{"compound": "α-cristobalite SiO2(101) with a single-silanol density of 4.9 nm⁻²", "system": "band of the C-C stretch of CH bonded to two C and Ru (mixed with the bend of CH bonded to two C and Ru; the lower in wavenumber of 2 such; 2 modes per cell) at the reacting site after the step O-H* + Ru(EtCp)(dmpd) → O-Ru(EtCp)* + Hdmpd (dmpd = 2,4-dimethylpentadienyl), cell covering 1.6 square nanometres", "method": "PBEsol", "remark": "not checked against measurements; the product may have lower forms; rough, from few k-points", "infrared intensity per cell, sum of the two in-plane polarizations [km/mol]": 9.5}
{"compound": "otherwise H-passivated Si(001)-(2×1) surface", "system": "band of the antisymmetric deformation of GeH3 bonded to Ge (mixed with the antisymmetric deformation of GeH3 bonded to Si; 3 modes per cell) at the reacting site after the step Ge2H6(g) → GeH3* + GeH3* (at neighbouring atoms of two dimers in one row (bare Si and bare Ge)), cell covering 2.4 square nanometres", "method": "PBEsol", "remark": "not checked against measurements; the product may have lower forms", "integrated IR absorption intensity per cell, polarised along the surface normal [km/mol]": 1.2}